Calculated properties

rev-vdW-DF2//r2SCAN+rVV10 predicts that the reaction Ru(tmm)(CO)3 → Ru(tmm)(CO)2* + CO (Ru(tmm)(CO)3 = tricarbonyl(trimethylenemethane)ruthenium) at a full inhibitor layer of butylphosphonic acid (bound by BuPO3H2 + OH* → PC4H10O3* + H2O; 3.3 per nm²), less one molecule per cell, on a-HfO2 slab with 6.7 surface OH per nm² (slab cell with a surface area of 1.19 nm²) (remark: not checked against measurements; one patch of a glass that a learned potential made) has an adsorbed-product state energy with respect to the isolated reactants of 1.05 eV and an energy of the separated products relative to the separated reactants of 1.12 eV.